First-principles data

| compound | symmetry | theory | remark | mixing enthalpy with respect to P4/mmm ScRh₂PtB and P4/mmm ScRh₂CuB [meV per atom] |
|---|---|---|---|---|
| B₂CuPtRh₄Sc₂ | I4/mmm | DFT (r2SCAN) | doubtful: the cell and its end members may not have kept one structure | 15.26 |